{"formula": "hexagonal NbSi2 (niobium silicide)", "sg": "P6_222", "case": "freestanding 0.44-nm-thick (0001)-oriented thin film, 2 monolayers", "xc": "RPBE on rescaled r²SCAN geometries", "density of states at the Fermi level [states/(eV atom)]": 0.557}
{"formula": "cubic Ag", "sg": "Fm-3m", "case": "freestanding 4.03-nm-thick (111)-oriented thin film, 17 monolayers", "xc": "PBEsol + non-self-consistent spin-orbit coupling on rescaled r²SCAN geometries", "density of states at the Fermi level [states/(eV atom)]": 0.272}
{"formula": "cubic Mo", "sg": "Im-3m", "case": "free-standing [111] nanowire (d = 0.86 nm), 10 atoms per unit cell", "xc": "RPBE on rescaled r²SCAN geometries", "remark": "functionals differ widely on its moments", "density of states at the Fermi level [states/(eV atom)]": 1.47}
{"formula": "Co", "sg": "P63/mmc", "case": "free-standing 0.4 nm thick (0001) film, 2 atomic layers", "xc": "PBEsol", "density of states at the Fermi level [states/(eV atom)]": 0.704}
{"formula": "NiSi2", "sg": "Fm-3m", "case": "randomly placed Ge atoms on Si sites, 2.9 per 100 lattice sites, or 4% of the Si sites", "xc": "LDA on PBEsol geometries", "density of states at the Fermi level [states/(eV atom)]": 0.32}
{"formula": "orthorhombic TiSi (titanium silicide)", "sg": "Pnma", "case": "randomly distributed Ti_Si substitutional defects, 3.1 defects per 100 lattice sites, i.e. 6% of the Si sublattice", "xc": "r²SCAN on PBEsol geometries", "remark": "run without spin, though such a defect may be magnetic", "density of states at the Fermi level [states/(eV atom)]": 0.49}
{"formula": "MoSi2", "sg": "I4/mmm", "case": "free-standing 0.63 nm diameter [001] nanowire, 18 atoms per repeat, as Mo6Si12", "xc": "RPBE on rescaled r²SCAN geometries", "density of states at the Fermi level [states/(eV atom)]": 0.915}
{"formula": "hexagonal Ru", "sg": "P6_3/mmc", "case": "random distribution of interstitial oxygen, N_defects/N_sites = 6.2/100", "xc": "PBEsol", "density of states at the Fermi level [states/(eV atom)]": 0.79}
{"formula": "cubic Ta", "sg": "Im-3m", "case": "free-standing [100] nanowire (d = 0.46 nm), 3 atoms per unit cell", "xc": "RPBE on rescaled r²SCAN geometries", "remark": "functionals differ widely on its moments", "density of states at the Fermi level [states/(eV atom)]": 1.35}
{"formula": "AlRu", "sg": "Pm-3m", "case": "Cl randomly substituted for Ru, 24% of Ru sites, equivalent to 11.8 per 100 total lattice sites", "xc": "LDA on PBEsol geometries", "remark": "the lattice partly rebuilt itself on relaxing", "density of states at the Fermi level [states/(eV atom)]": 0.36}
{"formula": "IrAl", "sg": "Pm-3m", "case": "free-standing 1.06 nm thick (110) film, 5 atomic layers, with 7.9 Cl atoms/nm² adsorbed in an ordered layer on the top face", "xc": "PBEsol on rescaled r²SCAN geometries", "density of states at the Fermi level (per atom of the conductor) [states/(eV atom)]": 0.292}
{"formula": "cubic RuSi (ruthenium silicide)", "sg": "Pm-3m", "case": "freestanding 0.42-nm-thick (111)-oriented thin film, 5 atomic layers, symmetric Si termination", "xc": "PBEsol + non-self-consistent spin-orbit coupling on rescaled r²SCAN geometries", "density of states at the Fermi level [states/(eV atom)]": 0.493}
{"formula": "cubic Mo3Si (molybdenum silicide)", "sg": "Pm-3n", "case": "atomic site-swapping disorder, long-range order parameter S = 0.50, with 1 fully ordered and 0 fully disordered", "xc": "r²SCAN on PBEsol geometries", "density of states at the Fermi level [states/(eV atom)]": 0.59, "energy above the perfect crystal [eV/atom]": 0.248}
{"formula": "Al3Hf", "sg": "I4/mmm", "case": "randomly placed Al atoms on Hf sites, D022 structure, 6.2 per 100 lattice sites, or 25% of the Hf sites", "xc": "r²SCAN on PBEsol geometries", "density of states at the Fermi level [states/(eV atom)]": 0.33}
{"formula": "cubic W", "sg": "Im-3m", "case": "free-standing [110] nanowire (d = 0.43 nm), 4 atoms per unit cell", "xc": "PBEsol + non-self-consistent spin-orbit coupling on rescaled r²SCAN geometries", "density of states at the Fermi level [states/(eV atom)]": 0.865}
{"formula": "hexagonal MoP (molybdenum phosphide)", "sg": "P-6m2", "case": "freestanding 0.65-nm-thick (11-20)-oriented thin film, 4 monolayers", "xc": "r2SCAN", "density of states at the Fermi level [states/(eV atom)]": 0.580}
{"formula": "tetragonal WSi2 (tungsten silicide)", "sg": "I4/mmm", "case": "free-standing [100] nanowire (d = 0.46 nm), wire stoichiometry W2Si2, 4 atoms in the 1D unit cell", "xc": "r2SCAN", "remark": "the relaxation wasn't fully converged; magnetic here, unlike the bulk, perhaps spuriously; functionals differ widely on its moments", "density of states at the Fermi level [states/(eV atom)]": 0.217}
{"formula": "Au", "sg": "Fm-3m", "case": "free-standing 3.1 nm thick (100) film, 15 atomic layers", "xc": "RPBE on rescaled r²SCAN geometries", "density of states at the Fermi level [states/(eV atom)]": 0.302}
{"formula": "cubic HfN (hafnium nitride)", "sg": "Fm-3m", "case": "randomly distributed S_N substitutional defects, 12.0 defects per 100 lattice sites, i.e. 24% of the N sublattice", "xc": "PBEsol", "density of states at the Fermi level [states/(eV atom)]": 0.34}
{"formula": "cubic CoSi2 (cobalt silicide)", "sg": "Fm-3m", "case": "freestanding 3.01-nm-thick (110)-oriented thin film, 16 monolayers", "xc": "r2SCAN", "density of states at the Fermi level [states/(eV atom)]": 0.370}
{"formula": "RhAl", "sg": "Pm-3m", "case": "randomly placed Cu atoms on Al sites, 11.8 per 100 lattice sites, or 24% of the Al sites", "xc": "PBEsol", "density of states at the Fermi level [states/(eV atom)]": 0.34}
{"formula": "orthorhombic PtSi (platinum silicide)", "sg": "Pnma", "case": "randomly distributed Si_Pt substitutional defects, 6.0 defects per 100 lattice sites, i.e. 12% of the Pt sublattice", "xc": "LDA on PBEsol geometries", "remark": "the perfect host distorts too; many defects may have changed form on relaxing", "density of states at the Fermi level [states/(eV atom)]": 0.29}
{"formula": "Al3Zr", "sg": "I4/mmm", "case": "randomly placed interstitial O atoms, D023 structure, 2.9 per 100 lattice sites", "xc": "r²SCAN on PBEsol geometries", "density of states at the Fermi level [states/(eV atom)]": 0.27}
{"formula": "cubic TaN (tantalum nitride)", "sg": "Fm-3m", "case": "randomly distributed Al_Ta substitutional defects, 5.8 defects per 100 lattice sites, i.e. 12% of the Ta sublattice", "xc": "r²SCAN on PBEsol geometries", "remark": "the perfect host distorts too", "density of states at the Fermi level [states/(eV atom)]": 0.28}
{"formula": "cubic Ir", "sg": "Fm-3m", "case": "free-standing [100] nanowire (d = 0.84 nm), 15 atoms per unit cell", "xc": "PBEsol on rescaled r²SCAN geometries", "remark": "the relaxation wasn't fully converged; functionals differ widely on its moments", "density of states at the Fermi level [states/(eV atom)]": 2.02}
{"formula": "orthorhombic NiSi (nickel silicide)", "sg": "Pnma", "case": "freestanding 0.67-nm-thick (010)-oriented thin film, 4 atomic planes, ordered array of 3.5 N adatoms per nm² on the upper surface", "xc": "PBEsol on rescaled r²SCAN geometries", "density of states at the Fermi level (per atom of the conductor) [states/(eV atom)]": 0.302}
{"formula": "tetragonal TiAl intermetallic", "sg": "P4/mmm", "case": "atomic site-swapping disorder, long-range order parameter S = 0.00, with 1 fully ordered and 0 fully disordered", "xc": "r²SCAN on PBEsol geometries", "density of states at the Fermi level [states/(eV atom)]": 0.83, "energy above the perfect crystal [eV/atom]": 0.188}
{"formula": "cubic CoSi (cobalt silicide)", "sg": "P2_13", "case": "freestanding 0.22-nm-thick (100)-oriented thin film, 4 atomic planes, top and bottom Co/Si-terminated and truncated 0.87 Å above the next Co/Si plane", "xc": "PBEsol on rescaled r²SCAN geometries", "remark": "the relaxation wasn't fully converged; functionals differ widely on its moments", "density of states at the Fermi level [states/(eV atom)]": 1.46}
{"formula": "cubic NiAl intermetallic", "sg": "Pm-3m", "case": "atomic site-swapping disorder, long-range order parameter S = 0.00, with 1 fully ordered and 0 fully disordered", "xc": "r²SCAN on PBEsol geometries", "remark": "the lattice partly rebuilt itself on relaxing; a cell changed shape, which a film might not allow", "density of states at the Fermi level [states/(eV atom)]": 0.43, "energy above the perfect crystal [eV/atom]": 0.269}
{"formula": "a-Mo48Si12C40", "case": "melted and then quenched", "xc": "r²SCAN on PBEsol geometries", "remark": "some light atoms bonded to each other; a learned potential made the glass", "density of states at the Fermi level [states/(eV atom)]": 0.43}
{"formula": "tetragonal Ru2Al3 intermetallic", "sg": "I4/mmm", "case": "atomic site-swapping disorder, long-range order parameter S = 0.00, with 1 fully ordered and 0 fully disordered", "xc": "PBEsol", "remark": "run without spin, though such a defect may be magnetic; the lattice partly rebuilt itself on relaxing; a cell changed shape, which a film might not allow", "density of states at the Fermi level [states/(eV atom)]": 0.54, "energy above the perfect crystal [eV/atom]": 0.320}
{"formula": "cubic CoAl intermetallic", "sg": "Pm-3m", "case": "freestanding 0.73-nm-thick (111)-oriented thin film, 9 atomic layers, symmetric Al termination", "xc": "r²SCAN on rescaled PBEsol geometries", "density of states at the Fermi level [states/(eV atom)]": 0.660}